{"formula": "tetragonal BeSiB2P4", "sg": "I-4, #82", "case": "(100) surface", "xc": "r²SCAN", "surface energy γ [J/m²]": 1.57}
{"formula": "CdAl2SnSb4", "sg": "I-4", "case": "gap: own, wavelength: 365, period: 100, width: 30, height: 150", "xc": "Meep, on r2SCAN+rVV10", "extinction ratio of the wire grid at 365 nm [dB]": 56.2, "transmission of the wire grid at 365 nm [%]": 59}
{"formula": "monoclinic Ni17O24", "sg": "P2/m, #10", "xc": "r2SCAN+U", "cell volume per atom [A^3/atom]": 10.1}
{"formula": "orthorhombic CaGeN2", "sg": "Pna2_1, #33", "xc": "r²SCAN", "density ρ [g/cm^3]": 4.31, "E_compound − E_competing phases [meV/atom]": 15, "E_coh per atom [eV per atom]": 4.66}
{"formula": "monoclinic La3SbO3", "sg": "C2/c, #15", "xc": "r²SCAN", "bulk modulus [GPa]": 57}
{"formula": "orthorhombic PtNiS2", "sg": "Pmna, #53", "xc": "r2SCAN with spin-orbit coupling", "E_inv (r2SCAN, negative for inverted bands) [eV]": 1.24}
{"formula": "cubic HfCu3NaSe4", "sg": "P-43m, #215", "xc": "HSE", "ΔHf [eV per atom]": -0.86}
{"formula": "orthorhombic YGe3", "sg": "Cmcm, #63", "xc": "GGA-PBEsol", "shear modulus μ [GPa]": 57, "elastic modulus [GPa]": 139}
{"formula": "tetragonal CuTaSi", "sg": "I4/mmm, #139", "xc": "Meep, on r2SCAN", "contrast of the reticle's dense line/space pattern [%]": 95.4, "reticle-induced offset in best focus between two pitches [nm]": 5.4}
{"formula": "tetragonal CdHg3Mg4Li8P8", "sg": "P-4, #81", "xc": "r²SCAN", "cell volume per atom [A^3/atom]": 18.4}
{"formula": "monoclinic Be5HgI12", "sg": "C2, #5", "xc": "r²SCAN", "bulk modulus [GPa]": 8}
{"formula": "trigonal Hf2SeS2", "sg": "P3m1, #156", "xc": "r²SCAN", "hyperbolic bandwidth [eV]": 1.08, "C*ab": 15, "CIELAB lightness": 70, "a* (CIE 1976 L*a*b*)": -10, "CIELAB b*": 11, "lowest of the three principal plasma energies [eV]": 1.23}
{"formula": "hexagonal Be5MgN4", "sg": "P6_3mc, #186", "xc": "r2SCAN with the gap of HSE06, with independent particles", "largest principal refractive index in the long-wavelength limit": 2.12, "Wemple–DiDomenico oscillator energy [eV]": 10.1}
{"formula": "hexagonal Bi3Au2", "sg": "P6_3/mmc, #194", "case": "(10-10) surface", "xc": "r2SCAN+rVV10", "surface energy γ [J/m²]": 0.63}
{"formula": "tetragonal AgNb3", "sg": "P4/mmm, #123", "xc": "r2SCAN+rVV10", "net magnetic moment μ [μ_B/atom]": 0.00}
{"formula": "monoclinic Zr5YN6", "sg": "C2/m, #12", "xc": "isotropic Eliashberg theory in r2SCAN", "superconducting transition temperature from isotropic Eliashberg theory [K]": 9.2}